* AgUCsSe3 (Cmcm), neutral uranium vacancy defect, 36-atom cell: PBEsol density of states within about 0.4 eV of the Fermi level 0.689 states/eV per atom, spin polarisation near the Fermi level 92.87 %, net spin moment of the cell 6 μB, largest spin moment on one atom 1.688 μB